Computed values

Formula & Space group & System & Functional & Result \\
\hline
TiBi & P6$_{3}$/mmc & - & PET-OMat-S (machine-learned potential) & lowest optical phonon frequency at Γ (imaginary shown as negative) 97.90 1/cm \\
MgLa$_{2}$P$_{2}$Te & P$\bar{6}$m2 & - & GGA-PBE & lowest optical phonon frequency at Γ (imaginary shown as negative) 33.42 1/cm; average ε$_{∞}$ 8.293 \\
AgAlSeS & I2$_{1}$2$_{1}$2$_{1}$ & - & GGA-PBEsol & lowest optical phonon frequency at Γ (imaginary shown as negative) 12.40 1/cm; average ε$_{∞}$ 6.709; directionally averaged long-wavelength refractive index 2.590 \\
ordered Mg$_{0.25}$Cd$_{0.25}$Zn$_{0.5}$O & Pm & - & MACE-MPA-0 (machine-learned potential) & lowest optical phonon frequency at Γ (imaginary shown as negative) 24.84 1/cm \\
CuGaW$_{2}$O$_{8}$ & P2 & - & PET-OMat-S (machine-learned potential) & lowest optical phonon frequency at Γ (imaginary shown as negative) 108.4 1/cm \\
HfSi5C6 & P3m1 & - & SevenNet-0 (machine-learned potential) & lowest optical phonon frequency at Γ (imaginary shown as negative) 56.21 1/cm \\
Sr$_{2}$PbSnO$_{6}$ & P4/mmm & - & LDA & lowest optical phonon frequency at Γ (imaginary shown as negative) -122.0 1/cm \\
MnFe$_{2}$Pt$_{2}$Ni$_{7}$ & Pmmm & - & PET-OMat-S (machine-learned potential) & lowest optical phonon frequency at Γ (imaginary shown as negative) 83.41 1/cm \\
ZnPbSSe & R3m & - & AM05 & lowest optical phonon frequency at Γ (imaginary shown as negative) 45.16 1/cm \\
IrRh & P4/mmm & under biaxial strain of -0.75% in the (001) plane & PET-OMAD-S (machine-learned potential) & lowest optical phonon frequency at Γ (imaginary shown as negative) 176.7 1/cm \\
ordered In$_{0.75}$Ga$_{0.25}$Te$_{0.25}$Se$_{0.75}$ & P3m1 & under an applied pressure of 0.5 GPa & PET-OMat-S+D3(BJ) (machine-learned potential) & lowest optical phonon frequency at Γ (imaginary shown as negative) 18.57 1/cm \\
Pb$_{2}$Hf$_{2}$N$_{3}$F$_{3}$ & Pmmm & - & GGA-PBE & lowest optical phonon frequency at Γ (imaginary shown as negative) -196.5 1/cm \\